First-principles data

Formula; Space group; Case; Method; Remark; Result
Al–Cp bond cleavage in CpAl(N(CH3)2)2* yielding Al(N(CH3)2)2* and surface-bound Cp on the Al/Sc termination of Al3Sc(111); -; -; rev-vdW-DF2; -; "Al-C distance in the transition state (breaking bond) 2.62 Å; magnitude of the transition state's imaginary frequency (rigid slab) 61 cm-1; zero-point correction to the forward barrier -0.06 eV"
indium phosphide; F-43m; one-dimensional strain normal to (100), laterally clamped; r2SCAN; -; "true tensile stress (at 18% tensile strain) 13.9 GPa; true tensile stress (at 21% tensile strain) 15.4 GPa; true tensile stress (at 24% tensile strain) 16.7 GPa; true tensile stress (at 27% tensile strain) 17.8 GPa; true tensile stress (at 30% tensile strain) 18.6 GPa; true tensile stress (at 33% tensile strain) 19.1 GPa"
amorphous Ga2O3; -; O atom (bonded to 2 Ga at 1.79 Å), defect-free, quenched sample 2; r2SCAN with semicore states; "such values missed their lab check; a learned potential made the glass; the sign means little, as η is near 1"; quadrupole coupling C_Q of ¹⁷O 4.63 MHz
the gas-phase dissociation SiMe2(NiPr2) → SiMe2 + NiPr2; -; -; r2SCAN-D4//ωB97X-D3(BJ); not checked against measurements; bond dissociation energy at 0 K 2.83 eV
polar orthorhombic (Pca21) Hf0.5Zr0.5O2 with Ce on 12.5% of the cation sites; -; (001) layer strained biaxially by +2%, random alloy modelled by a single Hf14Zr14Ce4O64 SQS, no domain walls, long axis as 1 and polarization direction as 3, fluorite taken as the nonpolar reference; PBEsol; not checked against measurements; "elastic constant C11 237 GPa; elastic constant C22 345 GPa; elastic constant C33 330 GPa; elastic constant C23 114 GPa; elastic constant C13 78 GPa; elastic constant C12 81 GPa"
3C-silicon carbide; F-43m; substitutional yttrium on the carbon site (Y_C), Δμi = 0 for all elements, relative to the elemental phases; rev-vdW-DF2 with HSE06 band edges; "not converged with the cell's size; not checked against measurements"; "formation energy with Fermi level in mid gap 8.62 eV; most stable charge with Fermi level in mid gap 2 e"
an isolated pair of neutral Cl and Fe atoms; -; lowest electronic state found, relative to the separate atoms; scalar-relativistic ωB97M-V; not checked against measurements; interaction energy (1.8 Å apart) -2.481 eV
bare (110)-oriented molybdenum surface; -; "surface Mo atom (bonded to 10 Mo, and to O of the adsorbate; 0.1 Å above the adsorbate-free surface's top heavy atom) beside intact adsorbed BuOH, surface coverage 0.89 nm⁻²"; PBEsol ΔSCF on r2SCAN+rVV10 geometries; its lab check passed, but had no case like this; "core-level Mo 3d5/2 binding energy (from the Fermi level, calibrated to one measured line) 227.90 eV; core-level Mo 3d5/2 binding-energy shift (relative to the substrate's own line) 0.00 eV"
Si(110) surface with its remaining dangling bonds terminated by H; -; reaction Br* + H* → HBr(g) (recombinative desorption) at two bonded surface atoms (Si-Br and Si-H), 1.25 nm² simulation cell; r2SCAN+rVV10; the saddle may be that of another motion; "Br-H distance at the transition state (a bond that the reaction forms) 1.49 Å; Si-H distance at the transition state (a bond that the reaction breaks) 2.20 Å; Si-Br distance at the transition state (a bond that the reaction breaks) 3.77 Å; lower bound on the transition state's imaginary frequency 13 cm-1"
an isolated pair of neutral Sr and Re atoms; -; lowest electronic state found, head-on collision, by centre-of-mass energy; scalar-relativistic MP2; not checked against measurements; "distance of closest approach (at 300 eV) 0.941 Å; distance of closest approach (at 1000 eV) 0.699 Å"
a-Al2O3 (7.2 OH/nm²); -; F atom (bonded to Xe, and to Al of the surface) of intact adsorbed XeF2, surface coverage 0.90 nm⁻²; HSE06 ΔSCF on r2SCAN+rVV10 geometries; "not checked against measurements; one small patch, and a learned potential made the glass; the surface is metastable, as it has a lower form; at best metastable, as a reacted form is lower; less sure, as electrons probably drifted into a level that the hole pulls down"; core-level F 1s binding-energy shift (relative to F bonded to Xe in gaseous XeF2) -0.14 eV
α-quartz silica; -; oxygen self-interstitial adjacent to the oxygen self-interstitial (O_i–O_i), charge +1, spin 1/2, about C2 symmetry, nucleus: Si with 4 O at 1.60 to 1.64 Å, 2.75 Å from the atom with the most spin, mean of 2 alike; HSE06; the isotropic part lacks core polarization; "isotropic ²⁹Si hyperfine coupling a -0.47 MHz; axial ²⁹Si hyperfine coupling b (A∥ = a + 2b) -0.53 MHz"
the gas-phase dissociative electron attachment e⁻ + ZnEt2(NH3) → ZnEt(NH3) + C2H5⁻; -; -; ωB97M-V//ωB97X-D3(BJ); not checked against measurements; thermochemical threshold energy at 0 K 3.15 eV
bixbyite indium oxide; Ia-3; substitutional iron on the indium site (Fe_In), S6-symmetric In site, charge +2, 3 unpaired electrons; PBEsol; -; "distance from Fe to O (the 6 nearest O) 1.91 Å; stretching force constant between Fe and O (the 6 nearest O) 2.9 eV/Å²"
SiO2-covered GaN(1-100); -; "Ga atom (bonded to 4 N at 1.94 to 1.96 Å; 6.3 Å into the GaN from the interface) in a stack"; HSE06; one small model of the interface; intrinsic-atomic-orbital (IAO) charge of Ga (ground state) 0.85 e
electron-induced dipolar dissociation of gaseous WF(NH2) into WF⁺ and NH2⁻; -; -; CCSD(T)//ωB97X-D3(BJ); "not checked against measurements; a ground state's spin is unsure"; thermochemical threshold energy at 0 K 11.72 eV